DFT results

1. amorphous In-Ga oxide (In:Ga = 3:1), O atom (bonded to 4 In at 2.10 to 2.38 Å), defect-free, quenched sample 5: LAK on r²SCAN geometries (remark: such values missed their lab check; a learned potential made the glass) NQCC C_Q for ¹⁷O -2.86 MHz
2. amorphous In-Ga oxide (In:Ga = 2:1), O atom (bonded to 2 In and 1 Ga; 3.40 Å from the defect) at an O vacancy holding two H (charge +2; as one H on metal and a hydroxyl; the missing O was bonded to 4 In; nearest metals In at 2.1 Å, In at 2.2 Å, In at 2.5 Å, In at 2.6 Å and Ga at 3.6 Å): HSE06 on r²SCAN geometries (remark: such values missed their lab check; a learned potential made the glass) NQCC C_Q for ¹⁷O 5.57 MHz